DFT results

We ran ωB97X-D3(BJ) on gaseous SnMe(CF3)⁻ (doublet, anion of: methyl(trifluoromethyl)tin) and found that its shortest Sn–C bond length (central atom to ligand) is 2.225 Å, its longest centre–ligand distance r_max(Sn–C) is 2.299 Å and its angle subtended at Sn by two C atoms is 89 degrees.

When ZnBr on Mo(110) is calculated with r²SCAN+rVV10//rev-vdW-DF2 (remark: the same calculation in rev-vdW-DF2 missed its lab check), the formation energy (reference species: Zn(s), HBr(g), H2(g)) is -2.14 eV.

We ran optB88-vdW on rev-vdW-DF2 geometries on an ordered monolayer of the carboxylic acid C19H38O2 (R-COOH → RCOO* + ½ H2, R = octadecyl) on clean Ag(111) (grafting density 3.97 molecules/nm², 2 per simulation cell) (remark: this kind of calculation missed its lab check; such changes were mostly too negative; noisy by about 0.05 eV) and found that its WF shift vs. uncoated substrate is -0.17 eV.

We ran r2SCAN on an O atom (bonded to 1 In and 3 Zn at 2.00 to 2.18 Å) in amorphous In-Zn oxide (In:Zn = 1:5) (defect-free, quenched sample 1) (remark: such values missed their lab check; a learned potential made the glass) and found that its C_Q(¹⁷O) is 5.83 MHz and its electric field gradient asymmetry parameter is 0.44.

We ran DD-PBE0 on HSE06 geometries on Cu on Ga's site in β-Ga2O3 in C2/m (charge -1, spin 1/2, on the Ga site with 6 O at a mean 2.00 Å, about C1 symmetry, nucleus: O with 2 Ga at 1.80 to 1.89 Å and 1 Cu at 2.05 Å, 2.05 Å from the atom with the most spin) (remark: the sign means little, as η is near 1) and found that its ¹⁷O C_Q is -4.54 MHz.

We ran r²SCAN+rVV10 on NH2 adsorption on Si(100)-2×1 with a single F on each atom of every dimer (associative (non-dissociative) adsorption at 0.85 nm⁻²) (remark: at best metastable, as a reacted form is lower in r2SCAN+rVV10; a bond of the surface opens) and found that its adsorption-induced vacuum level shift is -0.61 eV and its absolute net spin population of the adsorbate from Hirshfeld analysis is 0.14 Bohr magnetons.

When Si_Ta–V_Ta defect complex in ditantalum silicide (Ta2Si) in I4/mcm, tetragonal is calculated with r2SCAN (remark: not checked against measurements; a lower path may exist), the migration volume in the basal plane is 4.8 Å^3, the in-plane attempt frequency ν* (Vineyard), basal plane is 4.4 THz and the modulus of the saddle-point imaginary phonon frequency for migration perpendicular to the c axis is 1.7 THz.

We ran rev-vdW-DF2//r²SCAN+rVV10 on the etch step NF3(g) → F (on 3 Pd) + NF2 (on 1 Pd) (NF3 breaking its N-F bond) on clean Pd(111) (1.05 nm² supercell) (remark: not checked against measurements; its electronic state is in doubt) and found that its intrinsic barrier from the adsorbed state is 0.12 eV, its transition-state energy relative to the separated reactants is -0.11 eV, its activation energy of the reverse reaction is 1.35 eV and its overall barrier (largest rise from any state to a later one) is 0.12 eV.